- Sc2N (space group R-3m): PBEsol lowest zone-center optical phonon frequency (negative if imaginary) 219.5 cm-1, basal-plane resistivity due to electron-phonon scattering at 300 K 17.60 μΩ-cm, phonon-limited electrical resistivity ρc at 300 K 77.70 μΩ-cm, electron-phonon mass enhancement parameter λ 0.309, mean free path of electrons at 300 K 5.856 nm
- NaRhF6 (space group R-3): MS0 N(E) within ~0.2 eV of EF 0.630 states/eV per atom, spin polarization ratio near the Fermi energy -100 %, maximum local spin moment 1.199 μ_B
- Pt4Mg3In5 (space group P-43m): PET-OMat-S (machine-learned potential) bulk modulus B 82 GPa
- Ta2Co3Al (space group Cmmm): PET-OMat-S (machine-learned potential) formation energy per atom -0.29 eV per atom
- Sr2Sc2O5 (space group C2/m): SevenNet-0 (machine-learned potential) lowest zone-center optical phonon frequency (negative if imaginary) 97.60 cm-1
- Ba2Ir2RhAuB4 (space group C222): PET-OMat-S (machine-learned potential) (remark: without LO-TO splitting) top zone-centre optical mode 638 cm-1
- Rb2ScInBr6 (space group R-3): optPBE-vdW (remark: doubtful) hole conductivity effective mass (directional harmonic mean) 0.988 m_0
- CrRh4CuGa2 (space group P4/mmm), at 10 GPa: r2SCAN lattice constant a 4.146 Å, unit-cell parameter c 5.922 Å, ρ 10.88 g/cm3, mean nearest-neighbor separation 2.547 Å, minimum first-shell distance around Cu 2.548 Å, maximum first-shell Cu–neighbour separation r_max 2.548 Å
- AuBiO2 (space group C2/m): MACE-MPA-0 (machine-learned potential) bulk modulus B 59 GPa
- Mg4SnGeO8 (space group P3m1): HSE06+BSE electron–hole binding energy of the lowest direct excitonic state 0.642 eV, real part of the complex refractive index at 589 nm with excitonic effects 1.908
- Co6SiGe (space group Fm-3m): HSE12s bulk modulus B 143 GPa
- MnGaSi (space group P4/nmm): PBEsol+DMFT computed electronic band gap 0.29 eV
- AgAlSe2 (space group R-3m): r2SCAN lowest zone-center optical phonon frequency (negative if imaginary) 45.98 cm-1
- MoSnS2Se2 (space group Pm): rVV10 lowest zone-center optical phonon frequency (negative if imaginary) 63.73 cm-1
- Ti4Nb4Se3S (space group I4mm): rVV10 formation energy per atom -0.76 eV per atom
- BaSbAs (space group P2_1/m): mBEEF formation energy per atom -0.90 eV per atom